Calculated properties

CH₃O adlayer on Si-terminated Mo₅Si₃(110), A = 1.01 nm² / RPBE//rev-vdW-DF2 (remark: not checked against measurements) / mean energy of formation per adspecies at a surface density of 1.0 nm⁻², relative to CH₄(g), H₂O(g) and H₂(g) 0.68 eV / mean energy of formation per adspecies at a surface density of 2.0 nm⁻², relative to CH₄(g), H₂O(g) and H₂(g) 0.72 eV / mean energy of formation per adspecies at a surface density of 3.0 nm⁻², relative to CH₄(g), H₂O(g) and H₂(g) 0.75 eV / mean energy of formation per adspecies at a surface density of 6.0 nm⁻², relative to CH₄(g), H₂O(g) and H₂(g) 0.83 eV / mean energy of formation per adspecies at a surface density of 8.0 nm⁻², relative to CH₄(g), H₂O(g) and H₂(g) 1.04 eV / mean energy of formation per adspecies at a surface density of 9.0 nm⁻², relative to CH₄(g), H₂O(g) and H₂(g) 1.20 eV